Calculated properties

compound, method, result, observed
I-42d CuAlTe2(110) on Fm-3m MgS(100), r²SCAN+rVV10 with HSE06 band edges, VBO (CuAlTe2 − MgS) 2.02 eV; CBO (CuAlTe2 − MgS) 0.301 eV, -
MoSe2 (0001)/RbAu (110), r²SCAN+rVV10 with HSE06 band edges, VBO (MoSe2 − RbAu) -1.58 eV; CBO (MoSe2 − RbAu) -0.363 eV, -
Pnma BeAl2O4(101) on P63/mmc WSe2(0001), r²SCAN+rVV10 with HSE06 band edges, VBO (BeAl2O4 − WSe2) -2.73 eV; CBO (BeAl2O4 − WSe2) 4.26 eV, -
OsAl2 (101)/Si3Ge (112) [diamond structure (110)], r²SCAN+rVV10 with HSE06 band edges, VBO (OsAl2 − Si3Ge) 0.165 eV; CBO (OsAl2 − Si3Ge) 0.374 eV, -
F-43m InSb(110) on F-43m CdTe(110), r²SCAN+rVV10 with HSE06 band edges, VBO (InSb − CdTe) 0.735 eV, "the interface of InSb with CdTe: valence band offset = 0.87 eV (in size, (100) face, room temperature deposit, not ordered, abrupt interface, soft X-ray photoemission)"
cubic SrZrO3 (110)/RbI (110), r²SCAN+rVV10 with HSE06 band edges, VBO (SrZrO3 − RbI) -0.482 eV; CBO (SrZrO3 − RbI) -0.239 eV, -
InGaP2 (100) [zincblende (110)]/ZnSiAs2 (110), r²SCAN+rVV10 with HSE06 band edges, VBO (InGaP2 − ZnSiAs2) -0.231 eV; CBO (InGaP2 − ZnSiAs2) -0.144 eV, -
ScPO4 (100)/Ca3AsN (110), r²SCAN+rVV10 with HSE06 band edges, VBO (ScPO4 − Ca3AsN) -5.47 eV; CBO (ScPO4 − Ca3AsN) -0.388 eV, -
SrMg2Bi2 (0001)/WSe2 (0001), r²SCAN+rVV10 with HSE06 band edges, VBO (SrMg2Bi2 − WSe2) 1.45 eV; CBO (SrMg2Bi2 − WSe2) 0.600 eV, -
"Ar (100)/BP (100), coincidence cell 4", r²SCAN+rVV10 with HSE06 band edges, VBO (Ar − BP) -4.84 eV; CBO (Ar − BP) 3.62 eV, -
NaI (110)/CuGaSe2 (110), r²SCAN+rVV10 with HSE06 band edges, VBO (NaI − CuGaSe2) -1.71 eV; CBO (NaI − CuGaSe2) 1.39 eV, -
CaMg2As2 (0001)/AgGaTe2 (101), r²SCAN+rVV10 with HSE06 band edges, VBO (CaMg2As2 − AgGaTe2) 0.191 eV; CBO (CaMg2As2 − AgGaTe2) 0.974 eV, -
P63mc BeO(10-10) on I-42d AgInS2(110), r²SCAN+rVV10 with HSE06 band edges, VBO (BeO − AgInS2) -2.90 eV; CBO (BeO − AgInS2) 5.24 eV, -
"BaO (100)/Cu2ZnSnS4 (001), coincidence cell 2", r²SCAN+rVV10 with HSE06 band edges, VBO (BaO − Cu2ZnSnS4) -0.941 eV; CBO (BaO − Cu2ZnSnS4) 0.956 eV, -
Sr4P2O (001)/CaO (100), r²SCAN+rVV10 with HSE06 band edges, VBO (Sr4P2O − CaO) 2.49 eV; CBO (Sr4P2O − CaO) -0.915 eV, -
KH (110)/SnO2 (100), r²SCAN+rVV10 with HSE06 band edges, VBO (KH − SnO2) 1.53 eV; CBO (KH − SnO2) 3.18 eV, -